ordered Zr0.5Ti1.5Bi (space group C2/m)
functional: r2SCAN meta-GGA
electronic DOS at the Fermi energy: 0.50 per eV per atom